Simulation summary

orthorhombic sodium ozonide (space group Imm2) was studied in HSE06, where its computed E_gap equals 3.33 eV.
trigonal NaPbNpCl₆ (space group P-31c) was studied in r2SCAN+rVV10, where its computed E_gap equals 1.88 eV.
Within r2SCAN, tetragonal Pd₄Cu₃Ag (space group P4/mmm) is found to have a computed E_gap of 0.00 eV.
NH4CsI2 (space group I41/amd) was studied in r2SCAN+rVV10, where its computed E_gap equals 4.17 eV.